## gas-phase silylation Sc(Me-amd)Cp2 + Si2H6 → Sc(SiH3)Cp2 + SiH3N(C(CH3)(NCH3))(CH3), Me-amd: N,N'-dimethylacetamidinate
r²SCAN-D4//ωB97X-D3(BJ) results
remark: not checked against measurements; the saddle lies below the separated products; part of the path wasn't followed, so the barrier may be higher
ΔH‡(298 K) relative to separated reactants on the singlet surface: 86.9 kJ/mol

## wurtzite AlN, defect pair of substitutional Zn on the Al site and substitutional Mg on the Al site, charge -1, spin 1/2, about Cs symmetry, nucleus: Mg with 4 N at 2.00 to 2.07 Å, part of the defect, 2.05 Å from the atom with the most spin
HSE06 hybrid DFT results
remark: the isotropic part lacks core polarization
²⁵Mg isotropic hyperfine coupling constant: 3.75 MHz
²⁵Mg axial hyperfine parameter b (A∥ = a + 2b): -0.95 MHz

## a-In-Zn-O (cation ratio In:Zn = 1:5), O atom (bonded to 1 In and 3 Zn; 2.84 Å from the defect) at interstitial H (charge -1; as a hydroxyl; nearest metals Zn at 2.3 Å, Zn at 2.3 Å, Zn at 2.6 Å, In at 2.6 Å and In at 2.6 Å)
r2SCAN meta-GGA results
remark: such values missed their lab check; a learned potential made the glass; metals trap two of the electrons, and in HSE06 such forms are almost never as stable as charge +1
¹⁷O NMR quadrupolar coupling parameter C_Q: -2.85 MHz
asymmetry ηQ of the quadrupole coupling tensor: 0.36

## added In atom in a-Ir45Ta55, initially placed in the largest voids and relaxed, averaged over sites
RPBE on r²SCAN geometries results
remark: the same calculation in r2SCAN missed its lab check; a learned potential made the glass; single hops understate the barrier to diffusion
lowest barrier for a single hop: 1.49 eV